Formula  Space group  Case  Method  Remark  Specific surface energy [J/m^2]  lab value
zinc-blende GaAs  F-43m  (110) surface, 10.2 Å film  PET-OMAD-S (machine-learned potential)  -  0.6  surface energy = 0.73 J/m² (single crystal, (110) face, indentation bend fracture)
AuInSn(110) slab  I4mm  11.6 Å film  PET-MAD-S 1.6 (machine-learned potential)  -  0.3  -
Hg2ZnTe3(010) slab  Imm2  13.8 Å film  PET-OMat-S (machine-learned potential)  -  0.1  -
beta-gallium nitride(110) slab  -  11.3 Å film  PBE  doubtful: it includes the strain energy of another functional's geometry  1.9  -
AgCuAl(11-20) slab  P3m1  4.2 Å film  MACE-MPA-0 (machine-learned potential)  -  1.0  -
Mg2Cd3SeTe4  Cm  (010) surface, 9.2 Å film  PBE  -  0.3  -
Ga2CO(11-20) slab  R3m  9.9 Å film  SevenNet-l3i5 (machine-learned potential)  -  1.1  -
thorium digermanide (ThGe2)  I41/amd  (110) face, 5.7 Å film  PBEsol  -  0.9  -
Nb2RhGa(110) slab  Pmmm  4.6 Å film  PW91  doubtful: it includes the strain energy of another functional's geometry  1.5  -
purple plague (AuAl2)  -  (111) face, 13.9 Å film  MS2  doubtful: it includes the strain energy of another functional's geometry  1.3  -
titanium monosilicide (TiSi)  Cmmm  (010) face, 10.5 Å film  PBE  -  1.2  -
zinc metagermanate ilmenite(11-20) slab  -  5.0 Å film  LDA  doubtful: it includes the strain energy of another functional's geometry  1.4  -
Heusler MnNi2Sb(110) slab  -  8.4 Å film  r2SCAN  doubtful: it includes the strain energy of another functional's geometry  1.0  -
GeSiO4(110) slab  C2221  10.0 Å film  WC  doubtful: it includes the strain energy of another functional's geometry  0.9  -
FeCoO2(110) slab  P4/mmm  8.5 Å film  PBEsol  not the ground state  0.6  -
VNbS4(010) slab  Cmmm  16.6 Å film  RPBE  doubtful: it includes the strain energy of another functional's geometry  0.0  -